crystal	case	method	remark	result
isolated neutral V–Cr atom pair	lowest electronic state found, relative to the separate atoms	scalar-relativistic MP2	not checked against measurements	pair interaction energy at an interatomic distance of 0.6 Å 524.9 eV; pair interaction energy at an interatomic distance of 0.7 Å 275.0 eV; pair interaction energy at an interatomic distance of 0.8 Å 148.5 eV; pair interaction energy at an interatomic distance of 0.9 Å 81.30 eV
isolated neutral K–W atom pair	lowest electronic state found, relative to the separate atoms	scalar-relativistic Hartree-Fock	not checked against measurements	pair interaction energy at an interatomic distance of 0.3 Å 8087.4 eV; pair interaction energy at an interatomic distance of 0.35 Å 5404.1 eV; pair interaction energy at an interatomic distance of 0.4 Å 3722.4 eV; pair interaction energy at an interatomic distance of 0.45 Å 2610.3 eV; pair interaction energy at an interatomic distance of 0.5 Å 1873.0 eV; pair interaction energy at an interatomic distance of 0.6 Å 1037.4 eV
isolated neutral Ga–Xe atom pair	lowest electronic state found, relative to the separate atoms	scalar-relativistic MP2	not checked against measurements	pair interaction energy at an interatomic distance of 1.3 Å 57.14 eV; pair interaction energy at an interatomic distance of 1.4 Å 39.76 eV; pair interaction energy at an interatomic distance of 1.5 Å 27.88 eV; pair interaction energy at an interatomic distance of 1.6 Å 19.66 eV; pair interaction energy at an interatomic distance of 1.8 Å 9.924 eV; pair interaction energy at an interatomic distance of 2 Å 5.103 eV
isolated neutral Ge–Hg atom pair	lowest electronic state found, relative to the separate atoms	scalar-relativistic ωB97M-V	not checked against measurements	pair interaction energy at an interatomic distance of 2.4 Å -0.286 eV